First-principles data

crystal; symmetry; case; functional; remark; result
rutile SnO2; P42/mnm; averaged over directions; HSE06 (partly with r²SCAN force constants) + Boltzmann transport (3- and 4-phonon and isotope scattering); not checked against measurements; "lattice thermal conductivity at 300 K (free paths limited by boundaries to 20 nm) 12.3 W/(m K); lattice thermal conductivity at 300 K (free paths limited by boundaries to 100 nm) 24.1 W/(m K); lattice thermal conductivity at 300 K (free paths limited by boundaries to 1000 nm) 38.3 W/(m K)"
zinc-blende BP; #216; Hf substituting for B, q = +1, Hf relaxed off-site, no electron–phonon scattering; r²SCAN + T-matrix and Boltzmann transport; this method missed its lab check on dopants that give free carriers; "lattice thermal conductivity at 300 K (1e17 defects/cm³) 463 W/(m K); lattice thermal conductivity at 300 K (1e18 defects/cm³) 416 W/(m K); lattice thermal conductivity at 300 K (1e19 defects/cm³) 274 W/(m K); lattice thermal conductivity at 300 K (1e20 defects/cm³) 96.6 W/(m K)"
4H-SiC; #186; W substituting for Si, 4H phase, k-type Si position, uncharged, 2 unpaired e⁻, defect conc. 1E20/cm3, directional avg.; r²SCAN + T-matrix and Boltzmann transport; "this method missed its lab check; leaves out scattering by the defect's spin or reorientation"; "lattice thermal conductivity at 300 K (free paths limited by boundaries to 20 nm) 25.9 W/(m K); lattice thermal conductivity at 300 K (free paths limited by boundaries to 100 nm) 55.2 W/(m K); lattice thermal conductivity at 300 K (free paths limited by boundaries to 1000 nm) 84.2 W/(m K)"
3C-GaP; -; H interstitial defect, q = -1, n_def = 1 × 10²⁰ cm⁻³, no scattering by free carriers; r²SCAN + T-matrix and Boltzmann transport; "this method missed its lab check on dopants that give free carriers; the defect's scattering is probably a little low; may not be converged in the phonon mesh"; lattice thermal conductivity at 300 K (with only the defect's force-constant change, as if it had no mass) 38.2 W/(m K)
cubic diamond (C); -; Au substitutional, defect charge -1, spin moment 2 μB, phonon-electron scattering not included; HSE06 (partly with r²SCAN force constants) + T-matrix and Boltzmann transport; "the same calculation in r2SCAN missed its lab check on dopants that give free carriers; leaves out scattering by the defect's spin or reorientation; rough, as its spin state depends on the k-points"; "lattice thermal conductivity at 300 K (1e17 defects/cm³) 2450 W/(m K); lattice thermal conductivity at 300 K (1e18 defects/cm³) 2120 W/(m K); lattice thermal conductivity at 300 K (1e19 defects/cm³) 1210 W/(m K); lattice thermal conductivity at 300 K (1e20 defects/cm³) 305 W/(m K); lattice thermal conductivity at 300 K (1e21 defects/cm³) 51.8 W/(m K)"
zinc-blende InAs; F-43m; Ga on In's site, neutral; PBEsol (partly with r²SCAN force constants) + T-matrix and Boltzmann transport; "the same calculation in r2SCAN missed its lab check; the host's gap nearly or wholly closes in this functional"; "lattice thermal conductivity at 300 K (1e17 defects/cm³) 20.8 W/(m K); lattice thermal conductivity at 300 K (1e18 defects/cm³) 20.7 W/(m K); lattice thermal conductivity at 300 K (1e19 defects/cm³) 20.2 W/(m K); lattice thermal conductivity at 300 K (1e20 defects/cm³) 17.1 W/(m K); lattice thermal conductivity at 300 K (1e21 defects/cm³) 10.1 W/(m K)"
zinc-blende BN; -; As substituting for N, neutral charge state, defect density 1×10²⁰ cm⁻³; PBEsol (partly with r²SCAN force constants) + T-matrix and Boltzmann transport; the same calculation in r2SCAN missed its lab check; "lattice thermal conductivity at 300 K (free paths limited by boundaries to 20 nm) 56.6 W/(m K); lattice thermal conductivity at 300 K (free paths limited by boundaries to 100 nm) 133 W/(m K); lattice thermal conductivity at 300 K (free paths limited by boundaries to 1000 nm) 224 W/(m K)"
wurtzite AlN; -; Ni substituting for Al, charge state 0, 3 unpaired spins, isotropic average; HSE06 (partly with r²SCAN force constants) + T-matrix and Boltzmann transport; "the same calculation in r2SCAN missed its lab check; leaves out scattering by the defect's spin or reorientation"; "lattice thermal conductivity at 300 K (1e17 defects/cm³) 340 W/(m K); lattice thermal conductivity at 300 K (1e18 defects/cm³) 335 W/(m K); lattice thermal conductivity at 300 K (1e19 defects/cm³) 299 W/(m K); lattice thermal conductivity at 300 K (1e20 defects/cm³) 188 W/(m K); lattice thermal conductivity at 300 K (1e21 defects/cm³) 77.3 W/(m K)"
diamond cubic Si; -; Re substitutional, charge state -1, free-carrier scattering neglected; PBEsol (partly with r²SCAN force constants) + T-matrix and Boltzmann transport; "the same calculation in r2SCAN missed its lab check on dopants that give free carriers; rough, as it's largely extrapolated to long waves; from a small supercell, whose images affect the defect strongly"; lattice thermal conductivity at 300 K (1e21 defects/cm³) 15.1 W/(m K)
monoclinic HfO2; P21/c; Al on Hf's site, charge +1, no free-carrier scattering, 1e20 defects/cm³, averaged over directions; r²SCAN + T-matrix and Boltzmann transport; "this method missed its lab check on dopants that give free carriers; the defect's scattering is probably a little low; the host's anharmonic force constants fit less well than usual"; lattice thermal conductivity at 300 K (with only the defect's force-constant change) 9.29 W/(m K)
zinc-blende GaAs; F-43m; Nb on Ga's site, neutral, 2 unpaired electrons, 1e20 defects/cm³; HSE06 (partly with r²SCAN force constants) + T-matrix and Boltzmann transport; "the same calculation in r2SCAN missed its lab check; leaves out scattering by the defect's spin or reorientation; from a small supercell, whose images affect the defect strongly"; "lattice thermal conductivity at 300 K (free paths limited by boundaries to 20 nm) 6.33 W/(m K); lattice thermal conductivity at 300 K (free paths limited by boundaries to 100 nm) 13.0 W/(m K); lattice thermal conductivity at 300 K (free paths limited by boundaries to 1000 nm) 23.1 W/(m K)"
cubic BAs; -; Si substituting for B, q = +1, n_def = 1 × 10²⁰ cm⁻³, no scattering by free carriers; HSE06 (partly with r²SCAN force constants) + T-matrix and Boltzmann transport; the same calculation in r2SCAN missed its lab check on dopants that give free carriers; "lattice thermal conductivity at 300 K (with only the defect's mass change) 920 W/(m K); lattice thermal conductivity at 300 K (with only the defect's force-constant change) 340 W/(m K)"
α-Al2O3; #167; Zn substituting for Al, direction-averaged, q = -1, n_def = 1e20 cm⁻³, carrier-phonon scattering not included; PBEsol (partly with r²SCAN force constants) + T-matrix and Boltzmann transport; the same calculation in r2SCAN missed its lab check on dopants that give free carriers; lattice thermal conductivity at 300 K (with only the defect's mass change) 32.5 W/(m K)
zinc-blende GeSi; -; Ca substituting for Si, ordered structure, neutral charge state, off-center Ca, defect concentration 1×10²⁰ cm⁻³; r²SCAN + T-matrix and Boltzmann transport; "this method missed its lab check; rough, as its electronic state depends on the k-points; the real, disordered material conducts heat much less well; rough, as an atom is too loosely held to be harmonic; sensitive to a small gap between the defect's levels"; "lattice thermal conductivity at 300 K (free paths limited by boundaries to 20 nm) 6.42 W/(m K); lattice thermal conductivity at 300 K (free paths limited by boundaries to 100 nm) 11.1 W/(m K); lattice thermal conductivity at 300 K (free paths limited by boundaries to 1000 nm) 16.3 W/(m K)"
α-Ga2O3; -; Na substituting for Ga, direction-averaged, q = -2, n_def = 1e20 cm⁻³, carrier-phonon scattering not included; r²SCAN + T-matrix and Boltzmann transport; "this method missed its lab check on dopants that give free carriers; the defect's scattering is probably a little low"; lattice thermal conductivity at 300 K (with only the defect's force-constant change) 15.0 W/(m K)
periclase (MgO); -; B substituting for Mg, 1E20 defects/cm3 of charge +1, B relaxes away from the ideal site, phonon scattering by carriers not included; PBEsol (partly with r²SCAN force constants) + T-matrix and Boltzmann transport; the same calculation in r2SCAN missed its lab check on dopants that give free carriers; lattice thermal conductivity at 300 K (with only the defect's mass change) 51.7 W/(m K)